Q: What does r²SCAN give for MnCo4Ga3 (Pmmm)?
A: The formation energy from the elements is -0.20 eV/atom.

Task: estimate the r²SCAN result for Zr5Si3O (P63/mcm).
Answer: net spin moment 0.00 μB/atom

Task: estimate the r²SCAN result for tetragonal Ge1 O4 Si1 (I4̄, no. 82).
Answer: formation energy from the elements -2.37 eV/atom

Task: estimate the r²SCAN result for MnAl7Nb8O31F (Cm).
Answer: shear modulus of elasticity 73 GPa and modulus of elasticity 194 GPa

Q: What does r²SCAN give for MgGa14TcN16 (Cm) (remark: the magnetic order is undecided)?
A: The max. atomic moment is 0.51 Bohr magnetons, the spontaneous magnetization is 0.03 T and the min(E_non-FM) − EFM is 0.0 meV per magnetic atom.

Q: What does r²SCAN give for hexagonal Ac1 Be1 Ge1 (P6₃/mmc, no. 194)?
A: The shear modulus of elasticity is 61 GPa and the modulus of elasticity is 143 GPa.

Q: What does r²SCAN+D4 give for monoclinic Bi6 Cl6 Mo1 O9 (Pc, no. 7)?
A: The volume per atom is 17.9 Å3/atom.

Task: estimate the r²SCAN+rVV10 result for Sc4C3 (R-3m).
Answer: volume per atom 14.4 Å3/atom

Task: estimate the r²SCAN result for the (102) facet of tetragonal Cu3 La4 Li1 O4 Se4 (P4̄2m, no. 111).
Answer: E_surf 0.80 J m⁻²

Q: What does r²SCAN+U give for orthorhombic Cd1 F16 Mg3 V4 (Cmm2, no. 35)?
A: The shear modulus of elasticity is 36 GPa and the modulus of elasticity is 96 GPa.

Q: What does r²SCAN+rVV10 give for the (100) facet of tetragonal O8 Sn6 Ti1 (I4̄, no. 82)?
A: The E_surf is 0.51 J m⁻².

Task: estimate the r²SCAN+rVV10 result for orthorhombic Pt1 Te2 Y2 (Pnma, no. 62).
Answer: bulk modulus B0 67 GPa

Q: What does r²SCAN give for cubic Al2 Co1 (Fm3̄m, no. 225)?
A: The net spin moment is 0.00 μB/atom.

Task: estimate the r²SCAN+rVV10 result for orthorhombic Cd2 Mg2 S3 Te1 (Pmn2₁, no. 31).
Answer: bulk modulus B0 55 GPa

Task: estimate the r²SCAN result for cubic Al4 Fe4 Nb3 Ru4 Ta1 (P4̄3m, no. 215) (temperature: 300, doping: 20).
Answer: complexity factor (n-type, 10²⁰ carriers/cm³, 300 K) 1.9, ratio of the maximum n-type power factor along the best axis to the worst-axis power factor at the same carrier concentration and 300 K 1.0, complexity factor (p-type, 10²⁰ carriers/cm³, 300 K) 3.7 and ratio of the maximum p-type power factor along the best axis to the worst-axis power factor at the same carrier concentration and 300 K 1.0

Q: What does r²SCAN give for K2CuVS4 (Fddd)?
A: The net spin moment is 0.00 μB/atom.

Q: What does r²SCAN give for La2NiN (Cmcm)?
A: The bulk modulus B0 is 82 GPa.

Q: What does r²SCAN give for orthorhombic VO₂ (vanadium dioxide) (Pbca, no. 61)?
A: The crystal density is 4.51 g cm⁻³, the energy relative to the most stable decomposition products is 16 meV per atom and the E_coh is 6.07 eV/atom.
When VO2 (P21/c) is measured, the density is 4.654 g/cm³ and the cohesive energy is 5.96 eV per atom (heats of formation).

Task: estimate the r²SCAN+rVV10 result for monoclinic As3 Nd2 Se2 (C2/m, no. 12).
Answer: volume per atom 24.1 Å3/atom

Q: What does the study of doping limits (r²SCAN, against HSE06's band edges) give for orthorhombic Cu1 Rb1 S4 Sm2 (Cmcm, no. 63)?
A: The n-type doping limit below the conduction band minimum is -0.01 eV and the p-type Fermi-level pinning energy above the valence-band maximum is -0.22 eV.

Q: What does r²SCAN give for Bi2Si3O9 (P63/m)?
A: The volume per atom is 13.8 Å3/atom.

Q: What does r²SCAN+U give for monoclinic Ca2 Hf1 O6 Ti1 (P2₁/c, no. 14)?
A: The bulk modulus B0 is 179 GPa.

Q: What does HSEsol give for monoclinic Ge1 S5 Te24 Zn30 (C2, no. 5)?
A: The crystal density is 5.56 g cm⁻³ and the energy relative to the most stable decomposition products is 62 meV per atom.

Task: estimate the r²SCAN+U+rVV10 result for CuFe3(PO4)4 (Pm).
Answer: bulk modulus B0 64 GPa

Q: What does r²SCAN+rVV10 give for Hg2SnSe4 (I-4)?
A: The crystal density is 7.04 g cm⁻³, the energy relative to the most stable decomposition products is 12 meV per atom and the E_coh is 2.55 eV/atom.
When it is measured, the density is 7.03 g/cm³ (thiogallate (defect chalcopyrite), directly measured density).

Task: estimate the PBEsol result for NbGe2 (P6222).
Answer: net spin moment 0.00 μB/atom

Q: What does r²SCAN give for Y12Co35AlB24 (Cmmm) (remark: the magnetic order is undecided)?
A: The max. atomic moment is 0.67 Bohr magnetons, the spontaneous magnetization is 0.02 T and the magnitude of the spin polarization at the Fermi level is 3 %.

Task: estimate the r²SCAN result for the (102) facet of tetragonal Ta5 Zn1 (P4/mmm, no. 123).
Answer: E_surf 2.66 J m⁻²

Q: What does HSE06 give for orthorhombic Al1 Fe1 N2 (Pna2₁, no. 33)?
A: The calculated band-gap energy is 3.26 eV.

Task: estimate the r²SCAN+rVV10 result for tetragonal In2 Sn7 Te10 (P4/mmm, no. 123).
Answer: formation energy from the elements -0.25 eV/atom

Q: What does r²SCAN+rVV10 give for rhombohedral Hg1 Se3 Te1 Zn3 (R3m, no. 160)?
A: The bulk modulus B0 is 60 GPa.

Q: What does r²SCAN+rVV10 give for the (102) surface of Cd3GeTe4 (I-42m)?
A: The valence band maximum below the vacuum level is 5.03 eV.